zirconium selenide ZrSe3 (space group P2_1/m, No. 11) / r²SCAN0 / static dielectric constant: 10.3
BaTm2ZnO5 (space group Pnma) / HSE06+D3 / static dielectric constant: 17.0 [observed: static permittivity = 16.1 (at 9.9 GHz)]